DFT results

At the PBEsol on r2SCAN+rVV10 geometries level, a freestanding (011)-oriented Hf0.5Zr0.5O2 thin film 8 cation layers thick, cut from the ferroelectric orthorhombic Pca2_1 phase (Ps along c, interleaved Hf and Zr atomic layers, each surface carrying 1 H2O and the positive one donating 1 H⁺ to the negative one, counts per 37 Å² cell) (remark: not checked against measurements; the bare film is only metastable) shows a total adsorption energy E_ads of H2O per cell, referenced to the clean film (negative = exothermic) of -4.218 eV.